Simulation summary

| Crystal | Case | Functional | Bader net atomic charge (NAC) of Co [e] | Overall QTAIM (Bader) charge of the ligands [e] | Displacement of the Co atom toward the vacuum [angstrom] | Minimum Co-surface bond length [angstrom] | Number of remaining Co–surface bonds |
|---|---|---|---|---|---|---|---|
| CoCl2(10-14) slab | top Co atom (originally bonded to 5 Cl) carrying 1 HCOO (the surface has 1 Cl fewer), 1.49 nm² surface cell | r²SCAN+rVV10 | 1.26 | -0.71 | 0.19 | 2.28 | 3 |